First-principles data

Task: estimate the rVV10 result for a (110) slab of B2 RuV (Pm-3m) (6.3-Å-thick slab) (remark: doubtful: it includes the strain energy of another functional's geometry).
Answer: surface energy per unit area 2.51 J m⁻²

Q: What does DFT (r2SCAN) give for a (100) slab of U-Ni-Sn compound U₂Ni₂Sn (P4/mbm) (6.7-Å-thick slab) (remark: doubtful: this method may have relaxed the cell to another structure than the given one)?
A: The surface energy per unit area is 1.41 J m⁻².

Q: What does DFT-PBEsol give for a (100) slab of Ta-W compound Ta₄W (I4/m) (7.3-Å-thick slab)?
A: The surface energy per unit area is 3.23 J m⁻².

Task: estimate the DFT (r2SCAN) result for a (110) slab of Co-Pt compound CoPt₃ (Pmmm) (8.8-Å-thick slab).
Answer: surface energy per unit area 1.68 J m⁻²

Task: estimate the DFT-PBEsol result for a (11-20) slab of Ta₂CN (P-6m2) (7.4-Å-thick slab).
Answer: surface energy per unit area 3.16 J m⁻²

Q: What does DFT (r2SCAN) give for a (110) slab of Ti-Ta-In compound TiTaIn₂ (P4/mmm) (4.1-Å-thick slab)?
A: The surface energy per unit area is 1.34 J m⁻².

Q: What does r²SCAN+rVV10 give for a (001) slab of rubidium manganese bromide (Rb₃Mn₂Br₇) (I4/mmm) (13.6-Å-thick slab) (remark: not the ground state)?
A: The surface energy per unit area is 0.15 J m⁻².

Q: What does r²SCAN+SOC give for the (101) surface of Au2Sn (I4/mmm) (17.0 Å film) (remark: doubtful: it includes the strain energy of another functional's geometry)?
A: The surface energy per unit area is 0.59 J m⁻².

Q: What does MS0 give for the (100) surface of AgCuAl2Se4 (I-42m) (5.6 Å film) (remark: doubtful: it includes the strain energy of another functional's geometry)?
A: The surface energy per unit area is 0.88 J m⁻².

Task: estimate the PET-OMat-S (machine-learned potential) result for a (100) slab of Rh-Al compound Rh₅Al (Cmmm) (11.3-Å-thick slab).
Answer: surface energy per unit area 2.20 J m⁻²

Q: What does DFT (r2SCAN) give for a (010) slab of Ca-Au-Sn compound CaAu₃Sn₃ (P2₁/m) (7.0-Å-thick slab)?
A: The surface energy per unit area is 0.55 J m⁻².

Task: estimate the DFT-PBEsol result for a (110) slab of tantalum nitride (TaN) (I4₁md) (5.1-Å-thick slab).
Answer: surface energy per unit area 3.31 J m⁻²

Task: estimate the LDA (VWN) result for a (110) slab of Y-Pd-Au-In compound YPdAuIn (F-43m) (9.6-Å-thick slab) (remark: doubtful: it includes the strain energy of another functional's geometry).
Answer: surface energy per unit area 1.24 J m⁻²

Q: What does MACE-MPA-0 (machine-learned potential) give for a (110) slab of Y-Ir-Ni compound Y₂IrNi (Amm2) (8.4-Å-thick slab)?
A: The surface energy per unit area is 1.10 J m⁻².

Task: estimate the hybrid DFT (HSE06) result for a (110) slab of sodium lead iridium hydride (NaPbIrH₆) (F-43m) (7.8-Å-thick slab).
Answer: surface energy per unit area 0.25 J m⁻²

Q: What does PET-MAD-S 1.6 (machine-learned potential) give for a (001) slab of scandium tungsten nitride (ScWN₃) (P2₁/m) (15.0-Å-thick slab)?
A: The surface energy per unit area is 1.02 J m⁻².

Task: estimate the optPBE-vdW result for the (010) surface of Mg2PtPd3 (Cmmm) (18.2 Å film) (remark: doubtful: it includes the strain energy of another functional's geometry).
Answer: surface energy per unit area 1.40 J m⁻²

Task: estimate the PET-OMat-S (machine-learned potential) result for the (010) surface of Hf2NbVN4 (Cm) (7.8 Å film).
Answer: surface energy per unit area 2.30 J m⁻²

Q: What does DFT (r2SCAN) give for a (11-20) slab of Si₅C₃ (P3m1) (7.9-Å-thick slab)?
A: The surface energy per unit area is 1.43 J m⁻².

Q: What does DFT (r2SCAN) give for a (001) slab of Ni-Au compound NiAu₂ (C2/m) (13.4-Å-thick slab) (remark: doubtful: it includes the strain energy of another functional's geometry)?
A: The surface energy per unit area is 1.04 J m⁻².

Task: estimate the DFT (r2SCAN) result for a (10-10) slab of Y-Ni-In compound Y₃NiIn₅ (P-62m) (6.4-Å-thick slab).
Answer: surface energy per unit area 1.05 J m⁻²

Task: estimate the PET-OMat-S (machine-learned potential) result for the (110) surface of MgAu2Bi (P4/mmm) (9.7 Å film).
Answer: surface energy per unit area 0.53 J m⁻²

Q: What does HSE12s give for a (10-10) slab of Ti-V compound Ti₅V₇ (P-3m1) (4.3-Å-thick slab) (remark: doubtful: it includes the strain energy of another functional's geometry)?
A: The surface energy per unit area is 2.15 J m⁻².

Q: What does DFT (LDA) give for a (100) slab of Y-Rh-Ga compound YRh₂Ga₂ (P4/nmm) (4.2-Å-thick slab) (remark: doubtful: it includes the strain energy of another functional's geometry)?
A: The surface energy per unit area is 1.61 J m⁻².

Task: estimate the DFT (r2SCAN) result for the (010) surface of Sc2AlNbO7 (Cm) (8.9 Å film).
Answer: surface energy per unit area 1.31 J m⁻²

Task: estimate the DFT (LDA) result for a (100) slab of Ti-Rh-Zn compound TiRh₅Zn₂ (I4/mmm) (5.9-Å-thick slab) (remark: doubtful: it includes the strain energy of another functional's geometry).
Answer: surface energy per unit area 2.77 J m⁻²

Task: estimate the hybrid DFT (HSE06) result for a (010) slab of potassium barium bismuth oxide (KBa₂BiO₅) (Immm) (12.9-Å-thick slab).
Answer: surface energy per unit area 0.67 J m⁻²

Q: What does hybrid DFT (HSE06) give for a (110) slab of Mo-Rh-Zn compound MoRh₃Zn₂ (P4/mmm) (6.0-Å-thick slab) (remark: doubtful: it includes the strain energy of another functional's geometry)?
A: The surface energy per unit area is 2.17 J m⁻².

Q: What does hybrid DFT (HSE06) give for the (100) surface of La2Ni2Ga (P4/mbm) (7.2 Å film) (remark: doubtful: it includes the strain energy of another functional's geometry)?
A: The surface energy per unit area is 1.11 J m⁻².

Q: What does PET-MAD-S 1.6 (machine-learned potential) give for a (100) slab of cesium actinium fluoride (CsAc₂F₇) (Cmmm) (15.5-Å-thick slab)?
A: The surface energy per unit area is 0.40 J m⁻².

Q: What does DFT (r2SCAN) give for a (110) slab of orthorhombic Co₂Si (5.8-Å-thick slab)?
A: The surface energy per unit area is 2.25 J m⁻².

Task: estimate the DFT-PBEsol result for the (11-20) surface of LaIrSbO6 (P312) (7.9 Å film).
Answer: surface energy per unit area 1.27 J m⁻²